DFT results

1. amorphous SiO2 with 4.1 OH per nm², O atom (in a molecule with no bond to the surface; bonded to H and C; donating an H bond to O) of intact adsorbed hexafluoroacetylacetone (enol), coverage 0.69 per nm²: PBEsol ΔSCF on r2SCAN+rVV10 geometries (remark: its lab check passed, but had no case like this; one small patch, and a learned potential made the glass; the surface is metastable, as it has a lower form) binding energy Eb of the oxygen 1s level with respect to the vacuum level of the surface without adsorbates (calibrated to one measured line) 539.91 eV, O 1s binding energy shift relative to the substrate peak 1.75 eV